Calculated properties

formula & space group & system & method & calculated band-gap energy [eV] & measured \\
\hline
tetragonal mercury osmium oxide Hg$_{2}$OsO$_{6}$ & No. 136 & - & r²SCAN & 0.00 & - \\
orthorhombic lanthanum silver gallium selenide LaAg$_{2}$GaSe$_{4}$ & No. 23 & - & HSE & 0.75 & - \\
rhombohedral lutetium aluminum sulfide LuAl$_{3}$S$_{6}$ & No. 160 & - & HSE06+D3 & 2.48 & - \\
BaCa2N2 & P-3m1 & - & HSE & 2.07 & - \\
hexagonal W$_{11}$TaGaSe$_{6}$S$_{18}$ & No. 193 & - & HSE & 1.73 & - \\
SrTh2N3F & R-3m & - & HSE & 2.26 & - \\
α-CaF$_{2}$ & - & - & HSE & 9.46 & band gap = 12.0 eV (approximate value) \\
triclinic MoFe$_{7}$P$_{8}$Se$_{8}$ & No. 1 & - & HSE & 0.86 & - \\
MnHf2O5 & Cmcm & - & HSE & 4.62 & - \\
Cs24Sn7Sb2Te23 & P1 & no spin & HSEsol & 0.49 & - \\
SrCaBiTaO6 & R3 & - & HSE & 4.17 & - \\
orthorhombic lithium protactinium oxide LiPaO$_{3}$ & No. 63 & - & r²SCAN & 2.99 & - \\
tetragonal intermetallic Pd$_{2}$Cu$_{10}$AgAu$_{11}$ & No. 99 & - & r²SCAN & 0.00 & - \\
RbLi₆(BO₃)₂F & Pnma, #62 & - & DD-RSH-CAM with spin-orbit coupling & 9.24 & - \\
monoclinic TlF$_{3}$·H$_{2}$O & No. 8 & - & HSE & 4.03 & - \\
monoclinic AsSe$_{2}$ & No. 14 & - & r²SCAN+rVV10 & 1.20 & - \\
VO2F & Cc & - & HSE & 2.96 & - \\
tetragonal Cd$_{4}$PoSe$_{3}$ & No. 121 & - & HSE & 1.02 & - \\
rhombohedral Zr$_{15}$CrO$_{6}$N$_{18}$ & No. 146 & - & r²SCAN & 1.24 & - \\
Bi₂₃GdSe₃₀S₆ & Cm, no. 8 & - & HSE & 0.70 & - \\
rhombohedral strontium tin oxide Sr$_{3}$SnO & No. 166 & - & r²SCAN+rVV10 & 0.79 & - \\
monoclinic scandium tungsten oxide Sc$_{2}$WO$_{6}$ & No. 15 & - & HSE & 3.97 & - \\
beta-TiAl$_{2}$O$_{5}$ & No. 63 & - & HSE & 4.76 & - \\
tetragonal ScCuBaRaO$_{3}$Te & No. 129 & - & HSE & 2.08 & - \\